| Formula | Symmetry | System | Functional | Result |
|---|---|---|---|---|
| tetragonal CaHf<sub>3</sub>N<sub>4</sub> | I4/mmm, tetragonal | - | r2SCAN+rVV10 | theoretical density 10.99 g/cc; E<sub>hull</sub> (compound itself excluded from the hull) 71 meV atom⁻¹; cohesive energy E<sub>c</sub> 7.07 eV/atom; density of states at the Fermi level 0.21 per eV per atom |
| orthorhombic LuInO<sub>3</sub> | Ibca, orthorhombic | neutral v<sub>Lu</sub> defect | r2SCAN | net magnetic moment of the vacancy supercell relative to the pristine supercell 1 μ_B |